Crystal  Space group  Theory  L*  CIE 1976 a* coordinate  CIELAB yellow-blue coordinate b*  CIELAB chroma C*
Pd8Ga2Ge  C2/m  r2SCAN  80  1  6  6
TiZr<sub>3</sub>C<sub>2</sub>Sb<sub>2</sub>  P3m1  r2SCAN  77  0.00  9  9
La2RhAu  R-3m  r2SCAN  79  6  9  11
Y-Rh-Zn-In compound YRh<sub>4</sub>ZnIn<sub>2</sub>  P4/mmm  r2SCAN  76  6  -1  6
Sr3Mg4Si4  Immm  r2SCAN  78  -2  -6  6
nickel palladium arsenide (NiPd<sub>5</sub>As<sub>4</sub>)  C2/m  r2SCAN  81  1  6  7
Mg-In-Sn compound MgIn<sub>6</sub>Sn<sub>2</sub>  P-3m1  r2SCAN  95  0.00  0.00  0.00
Sc-Ag-In compound Sc<sub>4</sub>Ag<sub>3</sub>In  R-3m  r2SCAN  72  -2  1  2
Sc-Rh-Sn compound ScRhSn<sub>2</sub>  Cmcm  r2SCAN  74  3  0.00  3
V-Ir compound VIr<sub>5</sub>  Cmmm  r2SCAN  87  1  -1  1
Y8CSe3S4  R-3m  r2SCAN  63  15  17  23
La-Ir-Pd compound LaIr<sub>3</sub>Pd<sub>2</sub>  P6/mmm  r2SCAN  85  -2  5  6